Within hybrid DFT (HSE06), an O atom (bonded to 2 Si at 1.62 Å with an angle of 132°; 3.8 Å from the defect's centre; 3.0 Å into the amorphous SiO2 from the interface) at a Si dangling bond (backed by three Si, a model of the Pb1 centre) with added Cl (charge 0; at the interface) in a stack of SiO2 on Si(001) (remark: one small model of the interface) is found to have a ground-state IAO charge of O of -0.93 e.

Within hybrid DFT (HSE06), an O atom (bonded to 2 Si at 1.65 to 1.66 Å with an angle of 139°; 2.6 Å from the defect's centre; 2.9 Å into the amorphous SiO2 from the Si/SiO2 interface at the channel's upper face) at an O vacancy (charge 0; 2.2 Å into the amorphous SiO2 from the Si/SiO2 interface at the channel's upper face) in a stack of HfO$_2$/SiO$_2$ bilayer on (001) silicon (remark: one small model of the interface) is found to have a ground-state IAO charge of O of -0.91 e.